Computed values

Q: What does DFT-HSE06 give for a sheet of BiSbSe3 (space group R3m) (1 layer) (remark: doubtful)?
A: The CBM depth below vacuum is 4.79 eV.